Relaxed structures from a DFT study of Ca on Al's site next to Mg on Al's site in Al2O3 (R-3c)

They can include metastable forms and reference structures, such as a clean host or a free molecule. Learned potentials proposed many of the starting structures, and made any amorphous part.

A periodic cell (Al74CaMgO114), relaxed in HSE06:
190
Lattice="4.7529 10.9763 -4.3267 7.1293 -9.6043 -4.3267 -11.8822 -1.372 -4.3267" pbc="T T T"
O -0.728 -1.484 -11.885
O 1.642 0.116 -11.915
O -0.912 1.38 -11.918
Al -0.001 0.016 -11.055
Al -2.275 -3.943 -10.896
Al 0.056 -2.701 -10.557
Al -2.379 1.38 -10.572
Al 2.388 1.368 -10.574
O -3.805 -4.122 -9.763
O 0.732 1.271 -9.754
O 3.108 2.858 -9.751
O -1.587 -5.201 -9.688
O 0.932 -4.095 -9.724
O -1.596 -2.76 -9.697
O 3.101 -2.848 -9.737
O -4.002 -1.267 -9.745
O 5.485 -1.271 -9.737
O 0.749 -1.232 -9.732
O -1.445 0.022 -9.739
O 3.304 -0.002 -9.737
O -4.017 1.256 -9.736
O 5.484 1.253 -9.729
O -1.655 2.86 -9.745
O -3.837 4.114 -9.733
O 0.924 4.116 -9.746
O -1.66 5.386 -9.727
Al -4.784 -5.463 -8.874
Al 0.031 -5.47 -8.876
Al 2.389 -1.357 -8.878
Al 7.125 -1.381 -8.89
Al -2.367 -1.325 -8.869
Al -4.75 2.735 -8.898
Al -0.001 2.745 -8.909
Al 4.749 2.739 -8.9
Al -2.382 6.863 -8.896
Al -4.766 -8.191 -8.365
Al 2.362 -4.09 -8.408
Al -4.759 -0.017 -8.407
Al 0.017 0.016 -8.403
Al 4.753 0.006 -8.404
Al 9.514 -0.001 -8.415
Al -2.386 4.12 -8.419
Al 2.379 4.101 -8.422
Al -4.764 8.223 -8.419
Al -2.344 -4.107 -8.336
O -0.918 -9.623 -7.555
O -3.096 -8.342 -7.591
O -0.74 -6.754 -7.612
O -3.294 -5.488 -7.573
O 1.451 -5.484 -7.572
O -5.475 -4.231 -7.576
O 3.986 -4.212 -7.565
O 6.401 -2.655 -7.58
O -3.08 -2.633 -7.56
O 1.647 -2.619 -7.568
O -5.593 -1.43 -7.583
O 3.844 -1.382 -7.59
O 8.608 -1.409 -7.563
O -0.912 -1.347 -7.554
O -3.102 -0.109 -7.568
O 1.657 -0.105 -7.574
O 6.419 -0.129 -7.573
O -5.44 1.498 -7.574
O -0.754 1.493 -7.603
O 4.033 1.491 -7.586
O 8.785 1.477 -7.571
O 1.448 2.736 -7.6
O 6.217 2.739 -7.579
O -3.294 2.755 -7.573
O -5.481 4.008 -7.569
O -0.741 4.006 -7.605
O 4.039 4.029 -7.604
O 8.767 4 -7.564
O -7.878 5.591 -7.561
O -3.113 5.603 -7.574
O 1.654 5.602 -7.589
O -5.678 6.854 -7.556
O -0.922 6.857 -7.569
O -3.108 8.121 -7.577
O -5.507 -6.736 -7.525
O -0.704 -4.212 -7.529
Al 0.001 5.472 -6.786
Al -7.149 -6.858 -6.721
Al -2.369 -6.862 -6.729
Al 2.353 -6.871 -6.728
Al -4.725 -2.759 -6.725
Al 0.012 -2.724 -6.71
Al 4.741 -2.733 -6.722
Al -7.081 1.391 -6.738
Al -2.383 1.377 -6.733
Al 2.377 1.366 -6.657
Al 7.138 1.368 -6.724
Al -4.751 5.485 -6.725
Al 4.761 5.5 -6.747
Al -2.37 9.597 -6.723
Al -7.071 -1.364 -6.25
Al -4.746 2.743 -6.257
Al -0.022 2.728 -6.293
Al 4.776 2.742 -6.28
Al -2.393 6.866 -6.261
Al 2.363 6.893 -6.272
Al 2.368 -9.604 -6.242
Al -4.765 -5.496 -6.24
Al 0.003 -5.476 -6.239
Al 4.677 -5.451 -6.245
Al -2.367 -1.365 -6.233
Al 2.385 -1.353 -6.239
Al 7.124 -1.372 -6.245
Al 7.12 6.849 -6.243
Mg -9.443 2.782 -5.96
O 3.145 0.09 -5.458
O 0.846 1.372 -5.472
O 3.12 2.706 -5.524
O 0.708 4.237 -5.502
O 3.09 -8.124 -5.4
O 0.911 -6.864 -5.418
O 5.592 -6.85 -5.39
O -1.649 -5.602 -5.421
O 3.071 -5.596 -5.401
O -8.786 -4.017 -5.401
O -4.022 -4.014 -5.41
O 0.726 -4.003 -5.394
O 5.453 -3.992 -5.402
O -6.196 -2.752 -5.4
O -1.459 -2.744 -5.404
O 3.287 -2.741 -5.401
O -8.778 -1.498 -5.434
O -4.002 -1.495 -5.386
O 0.72 -1.495 -5.413
O 5.487 -1.489 -5.413
O -6.331 0.096 -5.368
O -1.655 0.122 -5.399
O -8.515 1.226 -5.431
O -3.826 1.378 -5.405
O 5.699 1.369 -5.425
O -6.41 2.642 -5.424
O -1.667 2.646 -5.42
O -4.05 4.23 -5.41
O 5.488 4.236 -5.429
O -1.505 5.471 -5.434
O 3.298 5.554 -5.428
O 0.727 6.721 -5.38
O 5.476 6.744 -5.394
O 3.094 8.348 -5.398
O 0.921 9.599 -5.395
O 7.713 -5.594 -5.322
Al 2.447 4.154 -4.787
Al 4.731 -8.239 -4.557
Al -2.371 -4.121 -4.576
Al 2.362 -4.107 -4.553
Al -9.497 -0.031 -4.561
Al -4.722 -0.003 -4.551
Al 0.012 -0.001 -4.588
Al 4.739 0.011 -4.576
Al -2.437 4.094 -4.569
Al 4.742 8.222 -4.555
Al -0.152 5.468 -4.183
Al 2.369 -6.862 -4.085
Al -4.758 -2.744 -4.086
Al -0.011 -2.727 -4.074
Al 4.74 -2.733 -4.082
Al -7.117 1.331 -4.1
Al -2.367 1.38 -4.091
Al 4.764 5.472 -4.077
Ca 2.308 1.543 -3.72
O -0.811 -1.275 -3.255
O 1.397 3.524 -3.259
O 3.831 4.083 -3.327
O 1.438 4.989 -3.3
O 1.65 -5.384 -3.242
O -0.927 -4.107 -3.249
O 3.825 -4.115 -3.24
O -3.124 -2.865 -3.229
O 1.636 -2.89 -3.228
O -5.468 -1.27 -3.224
O 4.027 -1.265 -3.241
O 1.316 -0.217 -3.211
O -3.299 0.015 -3.233
O 4.299 1.234 -3.209
O -5.486 1.258 -3.232
O -0.703 1.319 -3.246
O -3.14 2.853 -3.248
O -1.032 4.139 -3.249
Al -2.403 -1.369 -2.401
Al 2.377 -1.413 -2.397
Al -0.172 2.829 -2.294
Al -0.011 -0.04 -1.936
O 0.771 1.525 -1.19
O -1.65 -0.104 -1.078
O 0.904 -1.392 -1.035

A periodic cell (Al74CaMgO114, charge -1, net moment 1 μB), relaxed in HSE06:
190
Lattice="4.7529 10.9763 -4.3267 7.1293 -9.6043 -4.3267 -11.8822 -1.372 -4.3267" pbc="T T T"
O -0.732 -1.485 -11.888
O 1.646 0.112 -11.908
O -0.914 1.376 -11.911
Al 0 0.003 -11.054
Al 0.01 -2.733 -10.565
Al -2.374 1.376 -10.574
Al 2.384 1.37 -10.575
O -1.598 -5.247 -9.693
O -3.83 -4.117 -9.736
O 0.93 -4.105 -9.725
O -1.639 -2.808 -9.732
O 3.101 -2.85 -9.736
O -4.009 -1.261 -9.746
O 0.734 -1.251 -9.735
O 5.477 -1.261 -9.738
O -1.448 0.011 -9.74
O 3.298 -0.002 -9.735
O -4.012 1.259 -9.734
O 0.73 1.264 -9.749
O 5.48 1.258 -9.728
O -1.651 2.858 -9.739
O 3.106 2.857 -9.746
O -3.831 4.112 -9.731
O 0.922 4.113 -9.741
O -1.656 5.382 -9.724
Al -4.778 -5.471 -8.874
Al 0.015 -5.48 -8.884
Al -2.368 -1.354 -8.889
Al 2.379 -1.364 -8.884
Al 7.12 -1.37 -8.891
Al -4.744 2.735 -8.892
Al 0.001 2.742 -8.898
Al 4.748 2.744 -8.893
Al -2.38 6.862 -8.89
Al -4.761 -8.202 -8.387
Al -2.351 -4.11 -8.391
Al 2.365 -4.101 -8.409
Al -4.75 -0.016 -8.405
Al 0.012 0.01 -8.405
Al 4.745 0.009 -8.401
Al 9.508 -0.006 -8.408
Al -2.377 4.121 -8.412
Al 2.377 4.105 -8.414
Al -4.766 8.222 -8.413
O -0.916 -9.624 -7.552
O -3.096 -8.346 -7.583
O -0.73 -6.757 -7.595
O -3.296 -5.486 -7.567
O 1.455 -5.487 -7.571
O -5.483 -4.237 -7.566
O 3.993 -4.213 -7.563
O -3.077 -2.639 -7.564
O 1.647 -2.626 -7.57
O 6.39 -2.632 -7.58
O -5.582 -1.438 -7.586
O -0.913 -1.36 -7.566
O 3.838 -1.385 -7.592
O 8.588 -1.387 -7.568
O -3.096 -0.113 -7.57
O 1.656 -0.109 -7.578
O 6.406 -0.114 -7.573
O -5.429 1.497 -7.566
O -0.751 1.493 -7.603
O 4.027 1.496 -7.581
O 8.782 1.482 -7.571
O 1.445 2.742 -7.593
O 6.214 2.743 -7.577
O -3.284 2.755 -7.567
O -5.471 4.008 -7.569
O -0.736 4.011 -7.588
O 4.043 4.028 -7.609
O 8.772 4.001 -7.565
O -7.857 5.593 -7.568
O -3.11 5.602 -7.569
O 1.651 5.602 -7.587
O -5.676 6.854 -7.555
O -0.928 6.859 -7.574
O -3.11 8.121 -7.576
O -5.504 -6.745 -7.527
O -0.71 -4.218 -7.542
O -7.553 -0.139 -7.528
Al 0 5.487 -6.756
Al -7.142 -6.861 -6.719
Al -2.371 -6.86 -6.733
Al 2.364 -6.864 -6.727
Al -4.719 -2.768 -6.728
Al 0.008 -2.735 -6.717
Al 4.745 -2.734 -6.726
Al 9.534 -2.717 -6.675
Al -7.076 1.394 -6.725
Al -2.373 1.374 -6.731
Al 2.374 1.379 -6.655
Al 7.131 1.373 -6.724
Al -4.754 5.489 -6.723
Al 4.754 5.494 -6.74
Al -2.372 9.597 -6.72
Al -4.735 2.747 -6.251
Al -0.008 2.744 -6.269
Al 4.754 2.753 -6.262
Al -2.387 6.865 -6.252
Al 2.368 6.876 -6.264
Al 2.367 -9.6 -6.241
Al -4.761 -5.5 -6.243
Al 0 -5.482 -6.247
Al 4.706 -5.461 -6.243
Al -7.065 -1.365 -6.245
Al -2.367 -1.372 -6.245
Al 2.385 -1.356 -6.247
Al 7.132 -1.374 -6.248
Al 7.123 6.843 -6.246
Mg -9.478 2.764 -6.08
O 3.162 0.083 -5.471
O 0.841 1.352 -5.487
O 3.104 2.735 -5.51
O 0.707 4.261 -5.461
O 3.096 -8.122 -5.4
O 0.917 -6.862 -5.417
O 5.614 -6.862 -5.403
O -1.649 -5.602 -5.419
O 3.084 -5.597 -5.401
O -8.782 -4.021 -5.402
O -4.023 -4.016 -5.409
O 0.727 -4.009 -5.399
O 5.453 -3.993 -5.397
O -6.195 -2.753 -5.399
O -1.458 -2.749 -5.411
O 3.286 -2.742 -5.402
O -8.776 -1.498 -5.434
O -4.001 -1.496 -5.389
O 0.72 -1.499 -5.416
O 5.489 -1.49 -5.412
O -6.325 0.093 -5.36
O -1.657 0.116 -5.406
O -8.508 1.242 -5.418
O -3.819 1.379 -5.401
O 5.699 1.376 -5.421
O -6.392 2.638 -5.414
O -1.657 2.648 -5.41
O -4.033 4.233 -5.406
O 5.502 4.234 -5.428
O -1.482 5.491 -5.415
O 3.31 5.528 -5.434
O 5.483 6.744 -5.4
O 0.711 6.763 -5.427
O 3.092 8.341 -5.397
O 0.917 9.607 -5.4
O 7.722 -5.595 -5.327
Al 4.74 -8.24 -4.561
Al -2.372 -4.121 -4.573
Al 2.365 -4.112 -4.557
Al -9.495 -0.023 -4.564
Al 0.001 -0.007 -4.583
Al 4.762 0.006 -4.576
Al -2.403 4.117 -4.562
Al 2.403 4.173 -4.638
Al 4.742 8.215 -4.551
Al -4.716 -0.004 -4.549
Al 2.372 -6.863 -4.084
Al -4.756 -2.746 -4.085
Al -0.011 -2.733 -4.077
Al 4.742 -2.736 -4.083
Al -7.118 1.334 -4.096
Al -2.364 1.383 -4.086
Al -0.063 5.49 -4.135
Al 4.767 5.471 -4.086
Ca 2.351 1.463 -3.777
O 1.61 5.438 -3.353
O -0.925 -4.112 -3.251
O -0.817 -1.288 -3.256
O 1.417 3.293 -3.256
O 3.862 4.087 -3.311
O 1.651 -5.387 -3.242
O 3.827 -4.118 -3.238
O -3.119 -2.866 -3.239
O 1.638 -2.896 -3.231
O -5.468 -1.271 -3.223
O 4.025 -1.264 -3.242
O 1.303 -0.239 -3.204
O -3.298 0.014 -3.234
O -5.48 1.26 -3.229
O -0.713 1.292 -3.243
O -3.124 2.858 -3.244
O -0.998 4.159 -3.239
Al -2.406 -1.377 -2.399
Al 2.375 -1.421 -2.389
Al -0.108 2.82 -2.333
Al -0.015 -0.042 -1.928
O 0.759 1.5 -1.151
O -1.653 -0.112 -1.075
O 0.905 -1.4 -1.031

A periodic cell (Al74CaMgO114, charge -2), relaxed in HSE06:
190
Lattice="4.7529 10.9763 -4.3267 7.1293 -9.6043 -4.3267 -11.8822 -1.372 -4.3267" pbc="T T T"
O -0.836 1.318 -12.003
O -0.706 -1.524 -11.939
O 1.671 0.114 -11.917
Al 0.016 -0.035 -11.028
Al 0.012 -2.74 -10.576
Al 2.365 1.375 -10.582
Ca -2.355 1.364 -10.303
O 0.866 -1.335 -9.827
O -1.326 -0.323 -9.771
O 0.728 1.316 -9.798
O -1.662 5.498 -9.754
O -1.651 -5.409 -9.727
O -3.838 -4.131 -9.739
O 0.927 -4.131 -9.739
O -1.644 -2.934 -9.728
O 3.127 -2.874 -9.728
O -4.029 -1.264 -9.734
O 5.486 -1.258 -9.738
O 3.321 0.009 -9.739
O -4.337 1.248 -9.69
O 5.493 1.264 -9.736
O 3.114 2.859 -9.738
O -1.508 3.155 -9.69
O -3.836 4.119 -9.739
O 0.961 4.152 -9.724
Al -4.754 -5.497 -8.889
Al -0.001 -5.491 -8.889
Al -2.347 -1.435 -8.879
Al 2.392 -1.37 -8.896
Al 7.131 -1.369 -8.89
Al 4.758 2.744 -8.89
Al -4.801 2.769 -8.878
Al 0.046 2.762 -8.884
Al -2.383 6.904 -8.891
Al -4.746 -8.251 -8.419
Al -2.377 -4.136 -8.409
Al 2.376 -4.115 -8.415
Al -4.799 0.005 -8.417
Mg 0.016 -0.043 -8.353
Al 4.75 -0.004 -8.41
Al 9.506 0.001 -8.415
Al 2.388 4.126 -8.413
Al -2.333 4.168 -8.409
Al -4.761 8.23 -8.411
O 8.692 1.435 -7.675
O 8.776 4.1 -7.664
O -0.912 -9.601 -7.572
O -3.083 -8.327 -7.597
O -0.725 -6.756 -7.563
O -5.464 -6.732 -7.587
O -3.294 -5.488 -7.566
O 1.457 -5.493 -7.577
O -0.727 -4.255 -7.562
O -5.481 -4.221 -7.579
O 4.027 -4.235 -7.573
O -3.141 -2.662 -7.576
O 1.652 -2.649 -7.563
O 6.411 -2.64 -7.565
O -5.689 -1.371 -7.565
O 3.871 -1.4 -7.577
O 8.588 -1.383 -7.573
O -3.105 -0.093 -7.609
O 6.392 -0.126 -7.574
O 4.026 1.489 -7.578
O -0.782 1.6 -7.577
O -3.305 2.751 -7.604
O 1.467 2.754 -7.571
O 6.188 2.752 -7.585
O -5.495 4.006 -7.57
O 4.021 4.01 -7.567
O -7.859 5.582 -7.571
O -3.099 5.615 -7.567
O 1.658 5.611 -7.562
O -5.658 6.825 -7.611
O -0.916 6.888 -7.555
O -3.105 8.13 -7.572
O -0.988 -1.491 -7.496
O 1.772 -0.137 -7.539
O -5.516 1.486 -7.518
O -0.706 4.079 -7.518
Al -2.375 -6.859 -6.726
Al 2.381 -6.861 -6.728
Al -7.119 -6.842 -6.744
Al -0.001 -2.765 -6.719
Al 4.762 -2.757 -6.729
Al 9.51 -2.753 -6.722
Al -4.763 -2.743 -6.73
Al -7.148 1.372 -6.713
Al -2.38 1.384 -6.741
Al 2.379 1.364 -6.734
Al 7.114 1.371 -6.745
Al -4.748 5.488 -6.73
Al 0.012 5.519 -6.709
Al 4.751 5.487 -6.726
Al -2.373 9.614 -6.724
Al -2.363 -1.392 -6.253
Al 2.383 -1.367 -6.26
Al -0.025 2.765 -6.262
Al 7.131 6.861 -6.252
Al 2.389 -9.598 -6.243
Al -4.761 -5.482 -6.238
Al 0.003 -5.494 -6.249
Al 4.751 -5.503 -6.242
Al -7.134 -1.36 -6.25
Al 7.134 -1.37 -6.245
Al -9.512 2.735 -6.249
Al -4.765 2.737 -6.25
Al 4.752 2.731 -6.243
Al -2.371 6.864 -6.245
Al 2.381 6.866 -6.247
O 3.105 -8.107 -5.425
O 0.919 -6.858 -5.41
O 5.683 -6.867 -5.425
O -1.633 -5.593 -5.399
O 3.085 -5.576 -5.441
O 7.859 -5.6 -5.415
O -8.785 -3.994 -5.412
O -4.028 -3.997 -5.4
O 0.726 -4.009 -5.405
O 5.477 -4.013 -5.409
O -1.464 -2.765 -5.368
O -6.205 -2.713 -5.403
O 3.298 -2.742 -5.409
O -8.775 -1.484 -5.413
O -4.019 -1.476 -5.415
O 0.727 -1.491 -5.404
O 5.482 -1.499 -5.4
O -6.405 0.112 -5.396
O -1.651 0.117 -5.418
O 3.094 0.103 -5.378
O 5.587 1.31 -5.422
O -8.583 1.369 -5.409
O -3.833 1.375 -5.413
O 0.91 1.375 -5.422
O -6.408 2.635 -5.393
O -1.662 2.646 -5.391
O 3.097 2.63 -5.408
O -4.023 4.219 -5.416
O 0.731 4.232 -5.392
O 5.435 4.244 -5.399
O -1.453 5.504 -5.388
O 3.281 5.492 -5.401
O 5.476 6.747 -5.415
O 0.733 6.751 -5.402
O 3.105 8.336 -5.416
O 0.913 9.577 -5.444
Al -2.38 -4.12 -4.555
Al 2.376 -4.111 -4.57
Al -9.506 -0.005 -4.567
Al -4.751 0.003 -4.566
Al -0.001 -0.001 -4.577
Al 4.729 -0.023 -4.562
Al -2.379 4.124 -4.56
Al 2.371 4.111 -4.565
Al 4.753 8.231 -4.568
Al 4.758 -8.236 -4.494
Al 2.386 -6.851 -4.095
Al -4.748 -2.734 -4.085
Al -0.008 -2.745 -4.083
Al 4.754 -2.746 -4.088
Al -7.128 1.372 -4.079
Al -2.374 1.377 -4.093
Al 2.371 1.368 -4.091
Al 0.002 5.484 -4.077
Al 4.732 5.49 -4.086
O -3.297 0.002 -3.257
O 1.45 -0.003 -3.253
O -0.728 1.259 -3.257
O 1.645 2.855 -3.252
O 1.641 -5.371 -3.249
O -0.918 -4.118 -3.232
O 3.824 -4.099 -3.25
O -3.104 -2.854 -3.244
O 1.644 -2.853 -3.246
O -5.48 -1.252 -3.25
O -0.731 -1.26 -3.25
O 4.022 -1.265 -3.241
O -5.478 1.264 -3.248
O 4.01 1.26 -3.227
O -3.106 2.856 -3.248
O -0.92 4.116 -3.242
O 3.822 4.112 -3.241
O 1.649 5.373 -3.239
Al -2.377 -1.368 -2.401
Al 2.369 -1.369 -2.402
Al -0.004 2.739 -2.402
Al -0.009 0.004 -1.922
O 0.921 -1.37 -1.094
O -1.658 -0.12 -1.104
O 0.758 1.488 -1.124

A periodic cell (Al74CaMgO114), relaxed in DD-r2SCAN (32.2% exact exchange):
190
Lattice="4.7188 10.8976 -4.2966 7.0782 -9.5354 -4.2966 -11.797 -1.3622 -4.2966" pbc="T T T"
O -0.722 -1.474 -11.803
O 1.632 0.113 -11.834
O -0.903 1.368 -11.837
Al 0.001 0.013 -10.978
Al -2.26 -3.924 -10.825
Al 0.055 -2.685 -10.485
Al -2.359 1.368 -10.5
Al 2.372 1.357 -10.502
O -3.777 -4.094 -9.695
O 0.926 -4.067 -9.657
O 3.08 -2.829 -9.67
O -3.971 -1.26 -9.678
O 5.447 -1.264 -9.67
O 0.745 -1.226 -9.666
O -1.434 0.019 -9.672
O 3.281 -0.004 -9.67
O -3.985 1.246 -9.669
O 5.447 1.243 -9.662
O 0.729 1.26 -9.687
O -1.64 2.838 -9.678
O 3.088 2.835 -9.684
O -3.808 4.082 -9.666
O 0.918 4.084 -9.679
O -1.646 5.346 -9.66
O -1.573 -5.167 -9.622
O -1.586 -2.745 -9.633
Al -4.747 -5.425 -8.812
Al 0.032 -5.432 -8.814
Al 7.075 -1.371 -8.829
Al -2.348 -1.319 -8.808
Al 2.373 -1.349 -8.815
Al -4.714 2.714 -8.836
Al 0.001 2.724 -8.846
Al 4.716 2.718 -8.837
Al -2.363 6.813 -8.834
Al 2.347 -4.063 -8.351
Al 9.447 -0.003 -8.358
Al -2.367 4.089 -8.362
Al 2.363 4.07 -8.364
Al -4.728 8.162 -8.362
Al -4.73 -8.134 -8.309
Al -2.326 -4.078 -8.283
Al -4.722 -0.019 -8.35
Al 0.019 0.014 -8.346
Al 4.72 0.004 -8.347
O -0.734 -6.708 -7.56
O -0.746 1.481 -7.55
O -0.734 3.977 -7.552
O 4.011 3.999 -7.55
O -0.909 -9.555 -7.504
O -3.072 -8.284 -7.539
O -5.465 -6.69 -7.474
O -3.267 -5.45 -7.521
O 1.443 -5.447 -7.52
O -5.435 -4.202 -7.523
O -0.698 -4.183 -7.479
O 3.959 -4.182 -7.513
O -3.056 -2.617 -7.508
O 1.636 -2.603 -7.517
O 6.355 -2.637 -7.527
O -5.548 -1.422 -7.531
O 3.818 -1.373 -7.537
O 8.547 -1.402 -7.512
O -0.904 -1.34 -7.504
O -3.078 -0.109 -7.516
O 1.646 -0.105 -7.521
O 6.374 -0.128 -7.522
O -5.399 1.485 -7.522
O 4.005 1.478 -7.532
O 8.724 1.464 -7.519
O -3.267 2.734 -7.52
O 1.44 2.716 -7.546
O 6.174 2.718 -7.527
O -5.441 3.979 -7.517
O 8.706 3.97 -7.513
O -7.82 5.549 -7.51
O -3.09 5.561 -7.522
O 1.644 5.559 -7.536
O -5.635 6.803 -7.504
O -0.913 6.807 -7.518
O -3.085 8.062 -7.526
Al -7.096 -6.81 -6.674
Al -2.35 -6.815 -6.682
Al 2.339 -6.823 -6.681
Al -4.689 -2.742 -6.678
Al 0.014 -2.707 -6.664
Al 4.708 -2.715 -6.675
Al -7.027 1.379 -6.691
Al -2.363 1.366 -6.686
Al 7.088 1.356 -6.678
Al -4.715 5.444 -6.679
Al 0.002 5.432 -6.738
Al 4.728 5.459 -6.699
Al -2.352 9.527 -6.676
Al 2.361 1.355 -6.606
Al 2.353 -9.537 -6.2
Al -4.729 -5.458 -6.198
Al 0.005 -5.439 -6.198
Al 4.646 -5.414 -6.203
Al -7.018 -1.357 -6.209
Al -2.348 -1.357 -6.191
Al 7.074 -1.363 -6.203
Al 2.369 -1.345 -6.196
Al -4.71 2.722 -6.214
Al -0.02 2.709 -6.249
Al 4.742 2.719 -6.236
Al -2.375 6.816 -6.219
Al 2.348 6.842 -6.23
Al 7.071 6.798 -6.201
Mg -9.373 2.761 -5.923
O 3.1 2.686 -5.482
O 0.705 4.207 -5.461
O 3.071 -8.067 -5.363
O 0.905 -6.817 -5.381
O 5.555 -6.802 -5.354
O -1.635 -5.563 -5.384
O 3.051 -5.557 -5.364
O -8.721 -3.991 -5.365
O -3.991 -3.988 -5.373
O 0.723 -3.977 -5.357
O 5.416 -3.966 -5.365
O -6.15 -2.734 -5.363
O -1.448 -2.727 -5.368
O 3.264 -2.723 -5.364
O -8.713 -1.487 -5.398
O 0.716 -1.486 -5.377
O 5.45 -1.479 -5.376
O -1.64 0.119 -5.363
O 3.123 0.087 -5.418
O -8.454 1.214 -5.399
O -3.798 1.367 -5.368
O 0.841 1.363 -5.432
O 5.66 1.357 -5.388
O -6.361 2.621 -5.386
O -1.653 2.627 -5.382
O -4.018 4.198 -5.373
O 5.45 4.203 -5.391
O -1.493 5.432 -5.397
O 3.275 5.512 -5.39
O 5.439 6.695 -5.358
O 3.074 8.286 -5.361
O 0.916 9.529 -5.359
O 7.661 -5.555 -5.287
O -3.971 -1.485 -5.349
O -6.283 0.093 -5.332
O 0.723 6.673 -5.345
Al 2.431 4.123 -4.751
Al 0.015 -0.004 -4.557
Al 4.699 -8.182 -4.526
Al -2.352 -4.093 -4.544
Al 2.347 -4.08 -4.522
Al -9.427 -0.032 -4.529
Al -4.686 -0.005 -4.519
Al 4.706 0.01 -4.544
Al -2.417 4.065 -4.537
Al 4.71 8.161 -4.524
Al -0.149 5.43 -4.155
Al 2.354 -6.814 -4.058
Al -4.722 -2.725 -4.059
Al 4.708 -2.715 -4.055
Al -7.064 1.32 -4.073
Al -2.347 1.369 -4.064
Al 4.731 5.432 -4.05
Al -0.009 -2.71 -4.048
Ca 2.289 1.538 -3.677
O 3.806 4.053 -3.303
O 1.429 4.963 -3.271
O 1.64 -5.348 -3.219
O -0.918 -4.08 -3.227
O 3.8 -4.087 -3.218
O 1.625 -2.871 -3.206
O -3.1 -2.846 -3.208
O -5.428 -1.263 -3.202
O -0.805 -1.268 -3.233
O 4.001 -1.258 -3.219
O 1.308 -0.223 -3.192
O -3.272 0.014 -3.211
O -5.445 1.248 -3.21
O 4.274 1.224 -3.189
O -0.694 1.31 -3.225
O -3.115 2.83 -3.225
O 1.39 3.51 -3.238
O -1.021 4.109 -3.227
Al -2.384 -1.361 -2.384
Al 2.363 -1.406 -2.381
Al -0.167 2.809 -2.28
Al -0.009 -0.042 -1.925
O 0.77 1.513 -1.186
O -1.636 -0.104 -1.072
O 0.899 -1.383 -1.028
